Simulation summary

We ran PBE0-D3(BJ) on r²SCAN+rVV10 geometries on the reaction Si-H + H2 → Si-H + H2 of one molecule with one Si-H bond in hydrogenated amorphous silicon carbon nitride (SiCN:H) with 39 at.% H (model composition Si36N22C28H54) (attack at Si with 1 H, 1 N and 2 C nearest neighbors, breaking a typical 1.48 Å bond to H, itself attached to 1 Si) (remark: the glass is a bond-switching model) and found that its computed Γ-point band gap of the cell before the molecule is introduced is 5.46 eV, its computed cell bandgap at the Γ point with the molecule adjacent, prior to reaction is 5.49 eV, its computed zone-centre energy gap of the cell at the reaction's saddle point is 5.29 eV and its computed band gap Eg of the simulation cell (Γ point, product) is 5.47 eV.
We ran a mean-field microkinetic model on rev-vdW-DF2 (worse than guessing on published processes) on thermal ALD of RhAl on Al/Rh-terminated RhAl(110) from Rh(acac)(CO)2, then AlH3(N(CH3)3) (doses: 10 Pa for 2 s then 100 Pa for 10 s, with 5 s purges, acac: acetylacetonate) (remark: this model missed its lab check; the model has no sink for the precursor's carbon, so any that stays limits growth; saturation is unsure, as dense layers rebuild the surface; by-products leave only because the model's crowding weakens their binding; the cycles deposit an excess of the co-reactant's metal, off the film's composition, with solid Al2O3 favoured; the amount may depend on the film's assumed reach; the co-reactant alone keeps depositing its own metal) and found that its net GPC (Al, 400 °C) is 1.1e+07 atoms/nm² and its net GPC (Rh, 400 °C) is 3.6 atoms/nm².
When an O atom (bonded to 1 Ga and 2 Zn; 2.27 Å from the defect) at an O vacancy holding one H (charge +1; as H on metal; the missing O was bonded to 3 Ga and 1 Zn; nearest metals Ga at 2.1 Å, Zn at 2.2 Å, Ga at 2.4 Å, Ga at 2.5 Å and Ga at 3.1 Å) in InGaZnO4 (amorphous, low density, 5.53 g/cm³) is calculated with DFT (r2SCAN) (remark: such values missed their lab check; a learned potential made the glass; the structure isn't a minimum in HSE06), the C_Q(¹⁷O) is 4.67 MHz and the EFG asymmetry parameter η is 0.29.
We ran LAK on r²SCAN geometries on Hf-doped InGaZnO4 (R3m, 6.25% of Zn sites, 7.7×10²⁰ cm⁻³) (non-SOC calculation, crystal with distinct Ga and Zn layers, ordered array of charge-neutral dopants, undoped lattice constants from r2SCAN) (remark: not checked against measurements) and found that its center of the conduction-band Hf d level relative to the valence band edge is 5.49 eV, its offset from the valence band maximum to the low-energy edge of the hafnium d resonance in the conduction band is 5.37 eV, its upper limit of the conduction-band Hf d level above the valence band maximum (VBM) is 5.73 eV, its electron filling of the hafnium d level resonant with the conduction band is 0.0 % and its proportion of the hafnium d level in the conduction band residing on hafnium is 41 %.
When the initial uptake of (2,4-dimethylpentadienyl)(ethylcyclopentadienyl)ruthenium after the inhibitor (dimethylamino)trimethylsilane (100 Pa; a layer with a one-molecule gap in each cell wherever it stays, which leaves SiOCH with none) on pristine Cu(111) against a methylated amorphous SiO2 model of SiOCH bearing 2.8 Si-CH3 and 1.4 OH groups per nm² (at 10 Pa precursor) is calculated with transition-state theory on optB88-vdW//r²SCAN+rVV10 (no better than guessing on published processes) (remark: r2SCAN+rVV10 missed its lab check on sticking probabilities; first steps on ideal surfaces, not a film's selectivity; one patch of a glass that a learned potential made; the limits are for a further step that takes 1 s or no time; the slab may have a lower form; this approach missed its lab check on selectivity; uptake on Cu(111) may be too high; uptake on SiOCH may be too low), the lower limit of log10 of the uptake-rate ratio Cu(111)/SiOCH at 150 °C is 1.7 and the upper bound for the uptake rate on Cu(111) relative to that on SiOCH, as log10, at 150 °C is 3.2.
When the gas-phase ligand-exchange reaction MoF6 + Zn(C2H5)2 → Mo(C2H5)F5 + Zn(C2H5)F is calculated with r²SCAN-D4//ωB97X-D3(BJ) (remark: not checked against measurements), the 298 K activation enthalpy for the singlet channel measured from the separated-reactant asymptote is 18.5 kJ/mol.
We ran r²SCAN+rVV10 on 4-atom Ir cluster supported on α-cristobalite SiO2(101) with a single-silanol density of 4.9 nm⁻² (lowest-energy 2D structure, lying flat) (remark: may include a change of the surface itself; the flat form isn't level) and found that its shortest Ir-Ir distance in the cluster is 2.28 angstrom, its d_min(O_surf) is 2.14 angstrom, its Bader net charge on the supported cluster (positive = electron-deficient) is -0.02 e, its sum of the Hirshfeld spin moments of the cluster atoms is 1.9 μ_B and its cluster adhesion energy referenced to the unrelaxed gas-phase cluster in its supported shape (positive means bound) is 1.80 eV.
When the electron-attachment-induced cleavage of vapor-phase MoCl(CO)2 into neutral Mo(CO)2 and the atomic chlorine anion is calculated with CCSD(T)//ωB97X-D3(BJ) (remark: not checked against measurements; a ground state's spin is unsure), the Eth (thermochemical, 0 K) is 0.78 eV.
We ran r²SCAN on r²SCAN+rVV10 geometries on intact adsorbed SiCl2 on (2×2)-O_hcp/Ru(0001) at θ_O = 0.25 (adsorbate coverage of 0.99 per nm²) (remark: a bond of the surface opens) and found that its work function Φ of the adsorbate/substrate system is 5.43 eV.
We ran r²SCAN+rVV10//rev-vdW-DF2 on acac(ads) → CH3C(O)CC(CH3)O(ads) + H(ads) on NiAl(110) with mixed Al/Ni termination (acac: acetylacetonate) (remark: not checked against measurements) and found that its ΔE_rxn (species adsorbed separately) is -0.19 eV.
We ran r²SCAN+rVV10 on a Ti(i) center in hexagonal BN and found that its closest titanium–nitrogen distance, charge state +2 is 2.29 angstrom, its closest titanium–nitrogen distance, charge state +1 is 2.33 angstrom, its closest titanium–boron distance, charge state 0 is 2.28 angstrom and its closest titanium–boron distance, charge state -1 is 2.28 angstrom.
We ran PBEsol ΔSCF on r²SCAN+rVV10 geometries on a C atom (bonded to 3 H and N, and to Ru of the surface; one of 2 alike) of intact adsorbed Sn(NMe2)4 on pristine RuAl (110) facet (adsorbate coverage of 1.00 per nm²) (remark: its lab check passed, but had no case like this; partly dissociated, with a bond stretched by over 18%; at best metastable, as a reacted form is lower) and found that its C 1s XPS peak position on a Fermi-referenced binding-energy scale calibrated with one measured line is 285.24 eV.
We ran PBEsol with a finer k-mesh on r²SCAN+rVV10 geometries on a shorted capacitor of polar (Pca21) Hf0.5Zr0.5O2 (001) between Pt(111) electrodes (8 cation planes thick, ordered alloy, fcc Pt strained to fit the film, abrupt single-domain model, polarization counted from cubic fluorite, polarized from bottom to top, with one O moved from the film's outermost layer into the electrode at the bottom interface, one per 53 Å², neutral cell) (remark: not checked against measurements; the electrode is strained by up to 5.7%; an electrode reconstructed; an unfinished lab check has two electrodes in the wrong order) and found that its E(O moved into electrode) − E(O on its original site) is 3.12 eV.
When a Co(Ga) center in GaP (most stable geometry for each charge state) is calculated with hybrid DFT (HSE06) (remark: not checked against measurements), the Ω_rel for q = -1 with EF at the valence-band maximum is -2.5 Å³, the V_rel (q = -1, EF = CBM) is 0.8 Å³, the strain derivative of the defect formation energy, dE_f/dε, for biaxial tension in the (001) plane, q = -1, EF at the VBM is 15 meV/% and the strain coefficient of the formation energy for uniaxial stress along [110], tension positive, charge state q = -1, EF = VBM is 8 meV/%.
When a Ta(Hf) center in baddeleyite-type HfO2 (charge state +1) is calculated with DFT (r2SCAN), the smallest eigenvalue of the on-site force-constant matrix of Ta is 30.0 eV/Å², the on-site force constant of Ta along the intermediate principal axis is 30.4 eV/Å² and the maximum principal value of the onsite force-constant tensor Φii of the tantalum atom is 31.6 eV/Å².
We ran LAK on r²SCAN geometries on an O atom (bonded to 3 Ga; 3.04 Å from the defect) at an O vacancy (charge 0; the missing O was bonded to 1 In and 2 Ga; nearest metals Ga at 1.5 Å, Ga at 1.5 Å, In at 2.3 Å, Ga at 2.7 Å and Ga at 3.5 Å) in amorphous In-Ga-Zn-O (In:Ga:Zn = 2:3:1) (remark: such values missed their lab check; a learned potential made the glass) and found that its C_Q(¹⁷O) is 4.06 MHz.
When the reaction CoCp(CO)2(g) + 4 SiH3Cl(g) → CoSi2(s) + 2 SiCl2(g) + 5/2 C2H2(g) + 2 CO(g) + 6 H2(g) is calculated with r²SCAN+rVV10//rev-vdW-DF2 (remark: this method missed its lab check, putting depositions too far uphill), the electronic reaction energy ΔEr is 8.90 eV, the free energy change of the reaction at 200 °C, 1 bar of each gas is 3.51 eV, the free energy change of the reaction at 300 °C, 1 bar of each gas is 2.51 eV and the free energy change of the reaction at 400 °C, 1 bar of each gas is 1.51 eV.
When P on an interfacial Si site (coincidence interface, Si-terminated CoSi2(111) / Ta-terminated WC-type TaN(0001)) (interfacial solute density of one atom per 0.86 nm², 7:12 surface cells in coincidence at 10.9°, TaN side strained by -2.2% and -2.2%) is calculated with DFT (r2SCAN) (remark: not checked against measurements; an idealized interface, with no sites tried inside the TaN; the conductor would break within itself first), the solute energy on the TaN fracture surface minus that on a substitutional site in bulk CoSi2 is -0.99 eV.
We ran r²SCAN ΔSCF on r²SCAN+rVV10 geometries on a surface Zn atom (bonded to 4 O; 1.2 Å below the adsorbate-free surface's top heavy atom; one of 2 alike) beside the adsorbed product of the step O-H* + ZnEt2 → O-ZnEt* + C2H6 on hydroxylated w-ZnO(0001) with a bridging OH coverage of 5.6 nm⁻² (adsorbate coverage of 0.92 per nm²) (remark: its lab check passed, but had no case like this; the slab has an unscreened polarization field; the slab's own field lowers the top's lines by roughly 0.2 eV against the substrate's; its calibration, in a metal, may not carry over; the product may have lower forms) and found that its Zn 2p3/2 core-electron binding energy (CEBE) from the adsorbate-free substrate's vacuum level on a scale anchored to one measured line is 1024.39 eV.
We ran PBE0-D3(BJ) on the gas-phase reaction S(OMe)2 → SH(OMe) + HCHO (remark: not checked against measurements) and found that its one-step enthalpic barrier at 298 K is 314.9 kJ/mol and its one-step activation entropy at 298 K and 1 bar is 1 J/(mol K).
When a free-standing (101) film of 4 cation layers cut from rutile (P42/mnm) TiO2 (bare) is calculated with HSE06 on r²SCAN+rVV10 geometries (remark: not checked against measurements), the surface energy per unit area (mean of both faces) is 1.09 J/m^2 and the size of the vacuum-level shift from one face to the other is 0.00 eV.
We ran binary-encounter-Bethe (BEB) theory on Hartree-Fock orbitals with an ωB97M-V threshold on gaseous Co(SiH3)(CO) (name: carbonyl(silyl)cobalt) (remark: not checked against measurements; its ionization threshold is unsure; Hartree-Fock's electronic state may differ from DFT's) and found that its rate coefficient for ionization by electron impact (Maxwell–Boltzmann distribution, k_BT_e = 2 eV) is 5.4e-16 m³/s, its rate coefficient for ionization by electron impact (Maxwell–Boltzmann distribution, k_BT_e = 3 eV) is 3.5e-15 m³/s, its rate coefficient for ionization by electron impact (Maxwell–Boltzmann distribution, k_BT_e = 5 eV) is 1.8e-14 m³/s and its rate coefficient for ionization by electron impact (Maxwell–Boltzmann distribution, k_BT_e = 10 eV) is 8.3e-14 m³/s.
When the reaction N-H* + MoOCl4 → N-MoCl4(OH)* on AlN(0001), with NH2 on three in four of the top Al atoms and NH3 on the rest (1.00 nm² cell) is calculated with rev-vdW-DF2//r²SCAN+rVV10 (remark: r2SCAN+rVV10 missed its lab check on barriers; an electron probably moves on adsorption; other bonds change too; the adsorbed molecule is an ion; the polar slab has an unscreened field), the transition-state energy relative to the adsorbed state is 1.20 eV.
When an O vacancy near the HfO2/SiO2/Si0.5Ge0.5(001) interface (Si0.5Ge0.5 strained to Si) (0.1 Å into the amorphous SiO2 from interface 1, the upper (001) face of Si0.5Ge0.5 against SiO2, at a site bonded to 2 Si) is calculated with DFT (r2SCAN) (remark: one site in one model; one charge is only metastable; not converged with the cell's size; the same calculation in HSE06 missed its lab check), the 0/-2 CTL relative to the Si0.5Ge0.5 VBM is 1.59 eV and the -1/-2 CTL relative to the Si0.5Ge0.5 VBM is 0.77 eV.
When loss of one H atom from adsorbed SiH2F2 to the surface, forming SiHF2* and H*, on Si-terminated TiSi2 (C54) (111) is calculated with harmonic transition-state theory on rev-vdW-DF2 (remark: this method missed its lab check on barriers; the path may rise further; only an estimate, as no saddle converged), the log10 of the forward rate constant in s⁻¹ at 200 °C is 11.4, the log10 of the forward rate constant in s⁻¹ at 300 °C is 11.6, the log10 of the forward rate constant in s⁻¹ at 400 °C is 11.7, the lg(k_rev/s⁻¹) at 300 °C, site-normalised, unit coverages is 9.1 and the log10 of the reaction probability per gas-surface collision at 300 °C is -1.1.
When O solute at the Σ5(310)[001] STGB in fcc Rh (areal solute density 1/0.91 nm⁻²) is calculated with RPBE (remark: the same calculation in r2SCAN missed its lab check), the minimum segregation energy over all sites, relative to an interstitial site in bulk Rh (negative if bound) is -1.27 eV.
When O2 at the S site of a free-standing CdI2-type (1T) ZrS2 monolayer is calculated with rev-vdW-DF2 (remark: the same atoms are lower as another defect; such values missed their lab check), the (0/−2) thermodynamic transition level above the valence band edge is 1.59 eV, the (0/−2) thermodynamic transition level below the conduction band edge is -0.45 eV, the absolute (0/-2) transition level (vacuum level = 0) is -5.00 eV, the (+2/0) thermodynamic transition level above the valence band edge is -0.45 eV, the (+2/0) thermodynamic transition level below the conduction band edge is 1.59 eV and the absolute (+2/0) transition level (vacuum level = 0) is -7.04 eV.
We ran scalar-relativistic CCSD(T) on a single gas-phase pair of neutral Cr and Mo atoms (lowest electronic state found, head-on collision, vs. center-of-mass energy) (remark: not checked against measurements) and found that its minimum approach distance at an energy of 100 eV is 0.988 angstrom, its minimum approach distance at an energy of 300 eV is 0.794 angstrom and its minimum approach distance at an energy of 3000 eV is 0.4078 angstrom.
We ran B2GP-PLYP-D3(BJ)//ωB97X-D3(BJ) on the gas-phase dissociative ionization e⁻ + RuCpH(CO) → RuH(CO)⁺ + Cp + 2 e⁻ (remark: not checked against measurements) and found that its Eth (thermochemical, 0 K) is 12.19 eV.
We ran CCSD(T)//ωB97X-D3(BJ) on NCO⁻ formation from gaseous AsCl2(NCO) by electron-induced ion-pair dissociation, leaving AsCl2⁺ (remark: not checked against measurements) and found that its Eth (thermochemical, 0 K) is 8.32 eV.
We ran CCSD(T)//ωB97X-D3(BJ) on gaseous Ir(SiH3)(CO)3 (name: tricarbonyl(silyl)iridium) (remark: not checked against measurements) and found that its IE_v is 8.81 eV, its adiabatic ionisation potential (AIP) is 8.32 eV, its electron affinity at the fixed neutral geometry is 1.42 eV, its electron affinity E(optimized neutral) − E(optimized anion) is 1.90 eV and its anion vertical detachment energy is 2.59 eV.
We ran scalar-relativistic MP2 on a single gas-phase pair of neutral H and Li atoms (lowest electronic state found, head-on collision, vs. center-of-mass energy) (remark: not checked against measurements) and found that its minimum approach distance at an energy of 1 eV is 0.950 angstrom, its minimum approach distance at an energy of 3 eV is 0.844 angstrom, its minimum approach distance at an energy of 10 eV is 0.639 angstrom, its minimum approach distance at an energy of 100 eV is 0.1935 angstrom and its minimum approach distance at an energy of 300 eV is 0.0945 angstrom.